Computed values

Task: estimate the r²SCAN result for the RhZr2Mg(110) surface in No. 99 (4.6 Å film).
Answer: average nearest-neighbor distance 2.703 angstrom, slab thickness d between the centres of the outermost atoms 2.272 angstrom and shortest interatomic distance d_min 2.532 angstrom

Task: estimate the r²SCAN result for the (110) surface of Ti2Ru5Al3 in P2/m (5.5 Å film).
Answer: average nearest-neighbor distance 2.457 angstrom, slab thickness d between the centres of the outermost atoms 4.804 angstrom and shortest interatomic distance d_min 2.358 angstrom